DFT results

Compound  Case  Functional  Remark  Result
β-Si3N4(0001) slab terminated by 6.0 NH2 and 6.0 NH per square nanometer of surface  surface N atom (bonded to 3 H and Si; donating an H bond to N, donating an H bond to O, donating an H bond to S; level with the adsorbate-free surface's top heavy atom) beside reacted MeSO3H (split into CH3O3S (with no bond to the surface) and H (on N)), surface coverage 0.67 nm⁻²  PBEsol ΔSCF on r2SCAN+rVV10 geometries  its lab check passed, but had no case like this; other products may be lower  binding energy E_b of the nitrogen 1s level with respect to the vacuum level of the surface without adsorbates (calibrated to one measured line) 404.23 eV; N 1s binding energy shift relative to the substrate peak 3.68 eV
SiO2 (amorphous, 4.1 surface OH per nm²)  N atom (bonded to 2 C and Al, and to Si of the surface) of intact adsorbed Al(NMe2)3, surface coverage 0.69 nm⁻²  r2SCAN ΔSCF on r2SCAN+rVV10 geometries  its lab check passed, but had no case like this; one small patch, and a learned potential made the glass; the surface is metastable, as it has a lower form; at best metastable, as a reacted form is lower  binding energy E_b of the nitrogen 1s level with respect to the vacuum level of the surface without adsorbates (calibrated to one measured line) 404.29 eV